Simulation summary

We ran PBEsol on AlNaI4 (100) (I-4, No. 82) (t_film = 7.1 Å) and found that its electron affinity is 2.59 eV.